Calculated properties

When stannite CuZn<sub>2</sub>InS<sub>4</sub> is calculated with TASK, the computed TASK band gap indirectness (E<sub>dir</sub> − E<sub>g</sub>) is 0.00 eV.
When a Mn atom occupying a Ge lattice site in MgGeAs<sub>2</sub> (magnesium germanium diarsenide) (I-42d, tetragonal) is calculated with r2SCAN, against HSE06's band edges, the donor ionization energy is 1.33 eV, the acceptor ionization energy is 0.60 eV and the deepest defect level measured from the nearest band edge is 0.60 eV.
When Sc5GeTe4 (I4/m) is calculated with DFT (r2SCAN), the formation energy per atom is -1.27 eV per atom.
We ran DFT (r2SCAN) on Pb<sub>2</sub>PrSbO<sub>6</sub> (01-12) (R-3, rhombohedral) (remark: 4f levels left out) and found that its electron affinity E<sub>ea</sub> calculated with a semilocal XC functional is 2.07 eV and its ionization potential (semilocal DFT) is 5.38 eV.